First-principles data

Calculations on trichloro(cyclopentadienyl)hafnium adsorbed on a full inhibitor layer of (dimethylamino)trimethylsilane (bound by SiMe3(NMe2) + H* → SiC3H9* + C2H7N; 2.5 per nm²) on a-HfO₂ (6.7 OH/nm²) (1.19 nm² supercell) with ωB97M-V//r2SCAN+rVV10 (remark: not checked against measurements; one patch of a glass that a learned potential made) yield an E_ads of the molecule (negative = bound) of -0.88 eV.

Calculations on the reaction In (adatom) + Si (top layer) → In (top layer) + Si (adatom) (an adatom's exchange into the top layer) on clean Si(001)-(2×1) under −3.0% biaxial strain (2.22 nm² surface cell) with r2SCAN+rVV10 (remark: not checked against measurements) yield a reaction energy (ΔE_rxn) of 1.17 eV.

Calculations on the reaction AlH2(Me-amd)* → AlH(Me-amd)* + H* on Al/Ir-terminated IrAl(110) (Me-amd: N,N'-dimethylacetamidinate) with r2SCAN+rVV10//rev-vdW-DF2 (remark: this method puts whole depositions too far uphill; a bond is so stretched that an adsorbate may be little more than its pieces) yield a reaction energy for separately adsorbed reactants and products of -0.12 eV.

Calculations on an isolated pair of neutral He and Co atoms (lowest electronic state found, relative to the separate atoms) with scalar-relativistic MP2 (remark: not checked against measurements) yield an interatomic potential at 0.6 Å of 67.08 eV, an interatomic potential at 0.7 Å of 39.36 eV, an interatomic potential at 0.8 Å of 23.34 eV, an interatomic potential at 0.9 Å of 14.18 eV, an interatomic potential at 1 Å of 8.591 eV and an interatomic potential at 1.1 Å of 5.202 eV.

With HSE06 on r2SCAN geometries, we obtain for an In atom (neighbours O at 2.04, 2.19, 2.20 and 2.26 Å; nearest metal Ga at 3.02 Å; 2.04 Å from the defect) at an O vacancy (charge +1; the missing O was bonded to 2 In and 1 Ga; nearest metals Ga at 1.8 Å, In at 2.0 Å, In at 2.9 Å, In at 3.3 Å and Zn at 3.3 Å) in a-InGaZnO (In:Ga:Zn = 3:1:1) (remark: a learned potential made the glass; this form is never the stable one in HSE06) a s-orbital spin population in the atom's PAW sphere of 0.077 electrons, a p-projected spin density integrated over the atomic PAW sphere of 0.045 electrons and an on-site d spin population (PAW sphere) of 0.012 electrons.

With rev-vdW-DF2, we obtain for SiCl₂/IrSi(011), Si-terminated, axes b < a < c (remark: some starts fell apart, so it may be short-lived) a ΔE_ZPE,ads of 0.05 eV, a net QTAIM charge on the adsorbate of 0.57 e, an adsorption-induced work function change at a coverage of one adsorbate per 1.57 nm² of 0.15 eV and a top harmonic vibrational frequency of the adsorbed species of 532 cm-1.

Calculations on an O atom (bonded to 2 In and 1 Ga at 1.83 to 2.17 Å) in a-InGaZnO (In:Ga:Zn = 2:1:1) (pristine, quenched model 7) with r²SCAN (remark: such values missed their lab check; a learned potential made the glass) yield an oxygen-17 quadrupolar coupling C_Q of 5.94 MHz and a η_Q of 0.59.

With optB86b-vdW on r2SCAN geometries, we obtain for Wᵢ in pentatitanium trisilicide (No. 193) (remark: not checked against measurements; it pushes an atom of Si off its site) a solution energy of W relative to bulk W of 2.73 eV.

With r2SCAN+rVV10, we obtain for Pca2₁ HfO₂ with 12.5% Lu on cation sites, compensated by vacancies on 3.12% of O sites (zero pressure, one Hf₂₈Lu₄O₆₂ SQS) a volume per cation site of 33.61 Å3 and a mean anion polar displacement (fluorite reference) of 0.242 Å.

Calculations on the etch step (*O)2GeF2 + HCl(g) → (*O)GeClF2 + *OH (HCl breaking the Ge-O back bond; once the site has reacted with 1 HF; Ge in place of the reacting Si atom) on α-cristobalite SiO₂(101) surface with 4.9 single silanols/nm² (1.63 nm² surface cell) with rev-vdW-DF2//r2SCAN+rVV10 (remark: r2SCAN+rVV10 missed its lab check on barriers) yield an activation energy from the adsorbed state of 0.93 eV, a transition-state energy relative to the separated reactants of 0.54 eV and a reverse barrier of 1.03 eV.

Calculations on the reaction H* + H* → H2(g) (recombinative desorption) with one atom from each of two neighbouring top atoms that aren't dimerised (GeH-H and GeH-H) on H-passivated Ge(001)-(2×1) (2.56 nm² surface cell) with r2SCAN+rVV10 yield a ZPE correction to the barrier of -0.14 eV and a ZPE contribution to the reaction energy, taken to the separated products of -0.13 eV.

Calculations on the reaction [C5H6O2]H* + AlMe2(OiPr) → [C5H6O2]AlMe(OiPr)* + CH4 (AlMe2(OiPr) = isopropoxodimethylaluminium) at a full inhibitor layer of acetylacetone (enol) (bound by Hacac → C5H7O2* + ½ H2; 2.5 per nm²) on Ru(0001) (clean surface) (1.57 nm² supercell) with r2SCAN+rVV10 (remark: not checked against measurements) yield a transition-state energy relative to the separated reactants of 0.00 eV, an activation barrier from the adsorbed state of 1.51 eV, a reaction energy from the separated reactants to the adsorbed products of -3.17 eV and a ΔE_rxn (separated reactants → separated products) of -2.88 eV.

With rev-vdW-DF2, we obtain for the band of the symmetric Hf-N stretch of N bonded to two C and Hf (mixed with the rock of CH3 bonded to N; one mode per cell) at the reacting site after the step Si-H* + Hf(NMe2)4 → Si-Hf(NMe2)3* + HNMe2 on Si₀.₅Ge₀.₅(100)-(2×1) with the single dangling bond of every dimer atom passivated by H (cell area 1.2 nm²) (remark: one random arrangement of the alloy; the product may have lower forms) a harmonic normal-mode frequency of 524 cm-1.

Calculations on Auᵢ in cuprite (dicopper oxide) with r²SCAN (remark: this charge state isn't settled) yield a distance between Au and its nearest neighbor Cu in the +1 charge state of 2.42 Å.

With HSE06 at r2SCAN's lattice, we obtain for the C_Si-C_Si complex in β-silicon nitride (charge state +1, Cs symmetry) a ⟨d(C–N)⟩ (3 neighbors, defect C with the smaller minimum C–N distance) of 1.390 Å and a C–N bond distance (4th shortest at the defect centre) of 1.461 Å.

Calculations on C on Si's site near the interface of nitrided SiO2 on 4H-SiC(11-20) (in 4H-SiC, 3.7 Å from interface 2, site coordinated by 4 C) with HISS (remark: one site in one model; one charge is only metastable; the same calculation in HSE06 missed its lab check) yield an E(-1/-2) − E_V in terms of the 4H-SiC valence band edge of 3.88 eV.